First-principles data

Crystal & Case & Method & Remark & Vertical IE [eV] & Adiabatic ionisation energy [eV] & VEA [eV] & Electron affinity E(optimized neutral) − E(optimized anion) [eV] & VDE of the anion [eV] \\
\hline
gaseous IrCl(CO)3 & name: tricarbonylchloroiridium & ωB97M-V//ωB97X-D3(BJ) & not checked against measurements & 9.06 & 8.90 & 1.28 & 1.50 & 1.77 \\